Computed values

formula  system  method  remark  result
Ti_5 on clean rutile TiO₂(110)  most favorable adsorption geometry found, cluster unreacted with the surface  r2SCAN+rVV10  this method missed its lab check; rests on an intact structure that is metastable against reacting with the surface; depends on the slab's thickness  energy per atom relative to the bulk metal 0.01 eV; binding energy per atom against free atoms (positive if bound) 4.86 eV; energy to split into adsorbed clusters of 3 and 2 atoms -0.38 eV
2-atom Fe cluster on β-Si₃N₄(101̄0) with 4.5 NH₂ and 4.5 NH per nm²  most favorable adsorption geometry found, cluster unreacted with the surface  r2SCAN+rVV10  this method missed its lab check; the flat form isn't level  energy per atom relative to the bulk metal 3.15 eV; binding energy per atom against free atoms (positive if bound) 1.74 eV